DFT results

1. Sn₂InAgBa in #107: r2SCAN meta-GGA computed band gap 0.00 eV
2. Sn₂TiO₆ in #113: HSE06 hybrid DFT computed band gap 3.72 eV